DFT-r2SCAN run on tetragonal SrTiO₃ [I4/mcm], H-Mg pair (Hᵢ–Mg_Ti), charge -1 (remark: such values missed their lab check, which had only other elements) finished: initial-state chemical shift of the Sr 3d binding energy with respect to the defect-free host, averaged over 2 atoms located 2.9 Å from the center of the defect = 0.01 eV, Ti 2p XPS binding energy shift from the pristine host (initial-state approximation, one atom 3.3 Å away from the defect center) = -0.13 eV, initial-state chemical shift of the Ti 2p binding energy with respect to the defect-free host, averaged over 2 atoms located 3.9 Å from the center of the defect = -0.28 eV, initial-state chemical shift of the Sr 3d binding energy with respect to the defect-free host, averaged over 2 atoms located 4.1 Å from the center of the defect = 0.04 eV, Ti 2p XPS binding energy shift from the pristine host (initial-state approximation, one atom 4.3 Å away from the defect center) = -0.27 eV